Simulation summary

crystal  system  method  remark  free-surface segregation energy from its most stable form, off the lattice sites beside an empty Co site, in bulk CoSi2 (negative if bound) (solute on the TaN fracture surface) [eV]
Zr on the Co site at the CSL interface between Si-terminated CoSi₂(111) and Ta-terminated TaN(0001) in the WC structure  A = 0.86 nm² per solute, coincidence lattice of 7:12 surface meshes, azimuthal rotation 10.9°, TaN strained by -2.2% and -2.2%  r²SCAN  not checked against measurements; an idealized interface, with no sites tried inside the TaN; the conductor would break within itself first  -1.52